Simulation summary

Formula, Space group, Method, Refractive index at 589 nm (E ⊥ c), RI at 589 nm (along c)
Al4V2O9, P-3c1, r²SCAN+U shifted to the HSE06 gap, 1.92, 1.88